Simulation summary

crystal, space group, functional, computed least direct gap [eV]
GeSi2O6, "P3212, No. 153", r2SCAN meta-GGA, 5.57